First-principles data

| Formula | Symmetry | System | Functional | Remark | Result |
|---|---|---|---|---|---|
| CoFeSi₄ | R3̄m | -1.2% biaxial strain in the (0001) plane | PBE | doubtful | strain energy 2.835 meV/atom |
| As₂In₄PSb | Pm | -0.75% biaxial strain in the (001) plane | MACE-MPA-0 (machine-learned potential) | - | strain energy 1.041 meV/atom; mean biaxial stress (tension positive) -0.736 GPa |
| CSi₅Sn₂ | Cmm2 | -2.25% uniaxial strain along [010] | revPBE+D3(BJ) | - | strain energy 4.399 meV/atom; uniaxial normal stress (compression negative) -3.189 GPa |
| GeSbScTe₄ | R3m | +2% biaxial strain in the (0001) plane, other dimensions held | rVV10 | - | strain energy 6.750 meV/atom; mean biaxial stress (tension positive) 1.675 GPa |